Q: What does PET-MAD-S 1.6 (machine-learned potential) give for tetragonal CuTa (P4/nmm, tetragonal)?
A: The lowest optical phonon frequency at Γ (imaginary shown as negative) is 116.6 1/cm.

Q: What does GGA-PBE give for θ-tantalum mononitride (uniaxial strain ε = +1.2% along [0001])?
A: The lowest optical phonon frequency at Γ (imaginary shown as negative) is 501.0 1/cm.